Computed values

Na3IO4 (space group Pmn2_1) by r2SCAN+SOC -> spin-splitting energy ΔE (VB) 13 meV, spin-orbit-induced spin splitting in the conduction band 23 meV
Na2In2B2P4O16(OH)2 (space group P2_1/c) by r2SCAN+SOC -> spin-splitting energy ΔE (VB) 0.00 meV, α (VB spin splitting) 0.00 eV Å, spin-orbit-induced spin splitting in the conduction band 0.00 meV, CB spin-splitting coefficient α 0.00 eV Å
LiLaCe2N4 (space group Cmcm) by r2SCAN+SOC -> spin-splitting energy ΔE (VB) 0.00 meV, α (VB spin splitting) 0.00 eV Å, spin-orbit-induced spin splitting in the conduction band 0.00 meV, CB spin-splitting coefficient α 0.00 eV Å
C6H4N2O5 (space group P212121) by r2SCAN+SOC -> spin-splitting energy ΔE (VB) 1 meV, spin-orbit-induced spin splitting in the conduction band 0.00 meV
FrKBr2 (space group R-3m) by r2SCAN+SOC -> spin-splitting energy ΔE (VB) 0.00 meV, α (VB spin splitting) 0.00 eV Å, spin-orbit-induced spin splitting in the conduction band 0.00 meV, CB spin-splitting coefficient α 0.00 eV Å
C13H11ClO4 (space group P-1) by r2SCAN+SOC -> spin-splitting energy ΔE (VB) 0.00 meV, α (VB spin splitting) 0.00 eV Å, spin-orbit-induced spin splitting in the conduction band 0.00 meV, CB spin-splitting coefficient α 0.00 eV Å
C12N2F10 (space group C2/c) by r2SCAN+SOC -> spin-splitting energy ΔE (VB) 0.00 meV, α (VB spin splitting) 0.00 eV Å, spin-orbit-induced spin splitting in the conduction band 0.00 meV, CB spin-splitting coefficient α 0.00 eV Å
RhIBr2 (space group C2/m) by r2SCAN+SOC -> spin-splitting energy ΔE (VB) 0.00 meV, α (VB spin splitting) 0.00 eV Å, spin-orbit-induced spin splitting in the conduction band 0.00 meV, CB spin-splitting coefficient α 0.00 eV Å
(NH4)2Zn2P6O18·8H2O (space group P-1) by r2SCAN+SOC -> spin-splitting energy ΔE (VB) 0.00 meV, α (VB spin splitting) 0.00 eV Å, spin-orbit-induced spin splitting in the conduction band 0.00 meV, CB spin-splitting coefficient α 0.00 eV Å
CsSrVO4 (space group P2_1/m) by r2SCAN+SOC -> spin-splitting energy ΔE (VB) 0.00 meV, α (VB spin splitting) 0.00 eV Å, spin-orbit-induced spin splitting in the conduction band 0.00 meV, CB spin-splitting coefficient α 0.00 eV Å
CsTa2(P3O10)(PO4)2 (space group P-1) by r2SCAN+SOC -> spin-splitting energy ΔE (VB) 0.00 meV, α (VB spin splitting) 0.00 eV Å, spin-orbit-induced spin splitting in the conduction band 0.00 meV, CB spin-splitting coefficient α 0.00 eV Å
RhPSe (space group Pca2_1) by r2SCAN+SOC -> spin-splitting energy ΔE (VB) 54 meV, spin-orbit-induced spin splitting in the conduction band 27 meV
CaSnO3 (space group P2_1/c) by r2SCAN+SOC -> spin-splitting energy ΔE (VB) 0.00 meV, α (VB spin splitting) 0.00 eV Å, spin-orbit-induced spin splitting in the conduction band 0.00 meV, CB spin-splitting coefficient α 0.00 eV Å
C20H20N4 (space group P-1) by r2SCAN+SOC -> spin-splitting energy ΔE (VB) 0.00 meV, α (VB spin splitting) 0.00 eV Å, spin-orbit-induced spin splitting in the conduction band 0.00 meV, CB spin-splitting coefficient α 0.00 eV Å
Ba3CrN4 (space group Pnma) by r2SCAN+SOC -> spin-splitting energy ΔE (VB) 0.00 meV, α (VB spin splitting) 0.00 eV Å, spin-orbit-induced spin splitting in the conduction band 0.00 meV, CB spin-splitting coefficient α 0.00 eV Å
C14H11Br2N3O2 (space group P-1) by r2SCAN+SOC -> spin-splitting energy ΔE (VB) 0.00 meV, α (VB spin splitting) 0.00 eV Å, spin-orbit-induced spin splitting in the conduction band 0.00 meV, CB spin-splitting coefficient α 0.00 eV Å
C6H11Cl2N3O10 (space group P-1) by r2SCAN+SOC -> spin-splitting energy ΔE (VB) 0.00 meV, α (VB spin splitting) 0.00 eV Å, spin-orbit-induced spin splitting in the conduction band 0.00 meV, CB spin-splitting coefficient α 0.00 eV Å
ordered Mg0.75Zn0.25O (space group Pm-3m) by r2SCAN+SOC -> spin-splitting energy ΔE (VB) 0.00 meV, α (VB spin splitting) 0.00 eV Å, spin-orbit-induced spin splitting in the conduction band 0.00 meV, CB spin-splitting coefficient α 0.00 eV Å
KCdAsBr6 (space group P312) by r2SCAN+SOC -> spin-splitting energy ΔE (VB) 63 meV, spin-orbit-induced spin splitting in the conduction band 130 meV
Cs2SeBr4Cl2 (space group I4/mmm) by r2SCAN+SOC -> spin-splitting energy ΔE (VB) 0.00 meV, α (VB spin splitting) 0.00 eV Å, spin-orbit-induced spin splitting in the conduction band 0.00 meV, CB spin-splitting coefficient α 0.00 eV Å
Cs2HgTe2 (space group I4/mmm) by r2SCAN+SOC -> spin-splitting energy ΔE (VB) 0.00 meV, α (VB spin splitting) 0.00 eV Å, spin-orbit-induced spin splitting in the conduction band 0.00 meV, CB spin-splitting coefficient α 0.00 eV Å
C3H6N10O (space group P2_1/c) by r2SCAN+SOC -> spin-splitting energy ΔE (VB) 0.00 meV, α (VB spin splitting) 0.00 eV Å, spin-orbit-induced spin splitting in the conduction band 0.00 meV, CB spin-splitting coefficient α 0.00 eV Å
Mg2In2S5 (space group P-3m1) by r2SCAN+SOC -> spin-splitting energy ΔE (VB) 0.00 meV, α (VB spin splitting) 0.00 eV Å, spin-orbit-induced spin splitting in the conduction band 0.00 meV, CB spin-splitting coefficient α 0.00 eV Å
K2LiScP2 (space group Ibam) by r2SCAN+SOC -> spin-splitting energy ΔE (VB) 0.00 meV, α (VB spin splitting) 0.00 eV Å, spin-orbit-induced spin splitting in the conduction band 0.00 meV, CB spin-splitting coefficient α 0.00 eV Å
K2ThI4Br2 (space group C2/m) by r2SCAN+SOC -> spin-splitting energy ΔE (VB) 0.00 meV, α (VB spin splitting) 0.00 eV Å, spin-orbit-induced spin splitting in the conduction band 0.00 meV, CB spin-splitting coefficient α 0.00 eV Å
C9H6CrO3 (space group P2_1/m) by r2SCAN+SOC -> spin-splitting energy ΔE (VB) 0.00 meV, α (VB spin splitting) 0.00 eV Å, spin-orbit-induced spin splitting in the conduction band 0.00 meV, CB spin-splitting coefficient α 0.00 eV Å
ZnAlAsS (space group R3m) by r2SCAN+SOC -> spin-splitting energy ΔE (VB) 0.00 meV, spin-orbit-induced spin splitting in the conduction band 0.00 meV
C2H8AgN2O4Re (space group P-1) by r2SCAN+SOC -> spin-splitting energy ΔE (VB) 0.00 meV, α (VB spin splitting) 0.00 eV Å, spin-orbit-induced spin splitting in the conduction band 0.00 meV, CB spin-splitting coefficient α 0.00 eV Å
Ba2Si (space group Fm-3m) by r2SCAN+SOC -> spin-splitting energy ΔE (VB) 0.00 meV, α (VB spin splitting) 0.00 eV Å, spin-orbit-induced spin splitting in the conduction band 0.00 meV, CB spin-splitting coefficient α 0.00 eV Å
C14H20N2O (space group P-1) by r2SCAN+SOC -> spin-splitting energy ΔE (VB) 0.00 meV, α (VB spin splitting) 0.00 eV Å, spin-orbit-induced spin splitting in the conduction band 0.00 meV, CB spin-splitting coefficient α 0.00 eV Å
ordered Rb0.75Li0.25Pb (space group Cmcm) by r2SCAN+SOC -> spin-splitting energy ΔE (VB) 0.00 meV, α (VB spin splitting) 0.00 eV Å, spin-orbit-induced spin splitting in the conduction band 0.00 meV, CB spin-splitting coefficient α 0.00 eV Å
PbPdTeO6 (space group P-31c) by r2SCAN+SOC -> spin-splitting energy ΔE (VB) 0.00 meV, α (VB spin splitting) 0.00 eV Å, spin-orbit-induced spin splitting in the conduction band 0.00 meV, CB spin-splitting coefficient α 0.00 eV Å